Calculated properties

Within optB88-vdW, MoSTe in R3m is found to have an energy of formation of -0.58 eV/atom.
Within LDA, MnCoPtNi in Pmmm (+3% biaxial strain in the (001) plane, other dimensions held) is found to have a net moment of 1.13 μB/atom.
rhombohedral FeGaInO₄ in R3m, #160 was studied in rVV10 (remark: not the ground state), where its calculated band gap equals 0.00 eV.
Within PBE, CuAlCr4S8 in F-43m is found to have a volume of 17.7 Å³/atom.